Computed values

[RPA+rSE@PBEsol//r2SCAN+rVV10] AlMe3 adsorbed on bare wurtzite ZnO(10-10), molecular adsorbate, areal density 0.75 nm⁻² (remark: not checked against measurements; counts from the monomer, though the vapour can be largely dimers; at best metastable, as a reacted form is lower in r2SCAN+rVV10): E_ads (negative for stable adsorption) = -2.23 eV